Computed values

At the r2SCAN+rVV10 level, BHf3Pb [Pm-3m] shows an elastic bulk modulus of 130 GPa, a shear modulus G of 74 GPa and a Young's modulus of 186 GPa.
According to r²SCAN, Li2La3Rh7 [R-3m] has a volume of 17.7 A^3/atom.
According to DD-r2SCANH with spin-orbit coupling, CaZnSi3O8 [P-1] has a smallest vertical gap relative to the band gap Eg, both from DD-r2SCANH of 0.00 eV.
At the r2SCAN with independent particles and G0W0's gap, at long wavelengths level, C11H9O10 [P-3] (gap: G0W0, wavelength: 589, thickness: 500) shows an index of refraction n(λ → ∞) at the independent-particle level of 1.44 and a Δn(ω→0) in the IPA of 0.050.
According to r2SCAN, Ge co-doped with Ga (10^19.5 cm⁻³) and Sn (10^20 cm⁻³) and grown at 900 °C has a decimal logarithm of the hole number density per cubic centimetre of 19.50, a log₁₀(solubility/cm⁻³) of 20.94 and a dopant supersaturation of -0.376 eV.
According to r2SCAN+rVV10, half-Heusler AuSnY has a heat of formation of -0.96 eV atom⁻¹.
At the evGW0 level, Na2MgCl4 [Pbam] shows a computed band-gap energy of 8.65 eV.
At the r²SCAN level, LiO9P3Pb [P-1] shows a density of 4.21 g/cm³, an E_hull (compound itself excluded from the hull) of 1 meV per atom and a cohesive energy of 5.15 eV atom⁻¹.
According to vdW-DF-cx, ClNTh [P4/nmm] has a heat of formation of -2.30 eV atom⁻¹.
At the GGA-PBE level, ThCr2Si2-type SrCo2Si2 [I4/mmm] shows a heat of formation of -0.53 eV atom⁻¹.
According to r2SCAN+rVV10, Bi2F3N [P-4m2] has a heat of formation of -1.49 eV atom⁻¹.
According to r²SCAN, Rh2ScTe4 [C2/m] has a computed band-gap energy of 0.00 eV.